Calculations on the lutetium vanadium germanide LuVGe (space group I4/mmm, tetragonal) (temperature: 300) with Boltzmann equation in PET-OMat, on a structure that the potential relaxed and DFT didn't (remark: without scattering by electrons or spins; metallic, and in good metals electrons carry most of the heat; the lattice part leaves out scattering by electrons, so may be too high) yield a MLIP-BTE ⟨κ$_{lat}$⟩ at room temperature of 5.76 W/mK, a lattice thermal conductivity (LTC) along the highest-LTC direction, MLFF-based BTE, 300 K of 6.37 W/mK, a lowest principal lattice thermal conductivity (LTC) at room temperature from a phonon BTE calculation with a machine learning potential (MLP) of 4.55 W/mK, a highest-to-lowest directional ratio of lattice thermal conductivity κ$_l$ at room temperature obtained by solving the BTE with a machine learning potential (MLP) of 1.40, a directionally averaged lattice thermal conductivity κ$_L$ of the isotopically pure crystal at room temperature from the phonon BTE with an ML potential of 5.83 W/mK and a κ$_L$ along a at room temperature (MLIP, BTE) of 6.37 W/mK.